Simulation summary

interstitial H in amorphous In-Al-O with an In/Al atomic ratio of 2/1 (site average) was studied in HSE06 (relaxed in HSE06) (remark: a learned potential made the glass; not checked against measurements), where its lowest single-hop barrier (charge +1, the proton moves to another O) equals 0.68 eV. Within HSE06 (relaxed in HSE06), interstitial H in amorphous In-W-O with an In/W atomic ratio of 5/1 (site average) (remark: a learned potential made the glass; not checked against measurements; in r2SCAN it would probably ionise first at some sites) is found to have a lowest single-hop barrier (charge -1, from H on metal to a hydroxyl) of 1.00 eV and a lowest single-hop barrier (charge -1, H moves among the metals) of 0.66 eV. O at an interstitial site in low-density amorphous InGaZnO4, ρ = 5.24 g cm⁻³ (site average) was studied in r²SCAN (remark: a learned potential made the glass; not checked against measurements; it may sooner change its charge at some sites; a lower hop is often missed; the sites that gave a value needn't be typical), where its lowest single-hop barrier (charge -2, the spare oxide ion moves on) equals 0.85 eV. an interstitial N2 molecule in amorphous In-Ga oxide (In:Ga = 3:1) (mean over sites beside voids) was studied in DD-PBE0 (remark: a learned potential made the glass; not checked against measurements; a lower hop is often missed; one hop doesn't show how mobile it is), where its lowest single-hop barrier (charge 0, N2 moves to another place) equals 1.83 eV. Within HSE, H interstitial in amorphous In-Ga-Mg-O (In:Ga:Mg = 1:1:1) (average over 4 sites with 1 In and 2 Mg in the first cation shell of the hydroxyl O) (remark: a learned potential made the glass; not checked against measurements) is found to have a lowest single-hop barrier (charge +1, the proton moves to another O) of 1.04 eV. Within HSE06 (relaxed in HSE06), H interstitial in amorphous In-Hf-Zn-O (In:Hf:Zn = 3:1:2) (site average) (remark: a learned potential made the glass; not checked against measurements; in r2SCAN it would probably ionise first at some sites) is found to have a lowest single-hop barrier (charge -1, H moves among the metals) of 0.95 eV and a lowest single-hop barrier (charge -1, from H on metal to a hydroxyl) of 1.08 eV. one H atom captured in an O vacancy in a-InWZnO_x (In:W:Zn = 3:1:2) (site average) was studied in HSE06 (relaxed in HSE06) (remark: a learned potential made the glass; not checked against measurements), where its lowest single-hop barrier (charge +1, from H on metal to a hydroxyl) equals 1.08 eV and its lowest single-hop barrier (charge +1, H moves among the metals) equals 1.28 eV. Within DD-PBE0, substitutional F on the O site in amorphous In-Zn-O (In:Zn = 2:1) (site average) (remark: a learned potential made the glass; not checked against measurements; a lower hop is often missed; one hop doesn't show how mobile it is; the sites that gave a value needn't be typical) is found to have a lowest single-hop barrier (charge +1, F moves to another place) of 1.27 eV.